Simulation summary

DFT (LDA) run on BeSeO4 (I-4) finished: computed E_gap = 4.27 eV
DFT-r2SCAN run on RuTa₂ (I4/mmm, no. 139) finished: average volume per atom = 16.5 Å³ per atom
DFT-PBEsol run on ZnCd₄SeTe₄ (I4̄m2, no. 119), -2.25% biaxial strain in the (001) plane (remark: without LO-TO splitting) finished: maximum zone-center phonon frequency (no LO-TO splitting) = 190 cm^-1
DFT-PBEsol run on NiCu₅Pt₂ (I4/mmm, no. 139), +2% biaxial strain in the (100) plane, other dimensions held finished: lowest zone-centre optic mode frequency (negative when imaginary) = 59.58 cm^-1